Computed values

TiNiPt2AlGa in Pmm2 (1 + 1 superlattice) was studied in HSE06, where its calculated electronic band gap equals 0.00 eV.
Within PET-MAD-S 1.6 (machine-learned potential), Li2Cd2Ag in P4/n (2 + 2 superlattice) is found to have a shear modulus (VRH average) of 16.04 GPa, a Young's modulus (Voigt–Reuss–Hill average) of 42.68 GPa, a ν_VRH of 0.331, a longitudinal sound speed in the polycrystalline material of 3.137 km s⁻¹, a polycrystalline shear wave velocity of 1.578 km s⁻¹ and a θD from elastic constants of 201.5 K.
Within MACE-MPA-0 (machine-learned potential), HfNi4Si4Zr in Cmmm (1:1 superlattice) is found to have a heat of formation of -0.80 eV/atom.
Within PBEsol, MoWV8 in P4/m (1 + 1 superlattice) is found to have a mean atomic volume of 13.5 Å3/atom.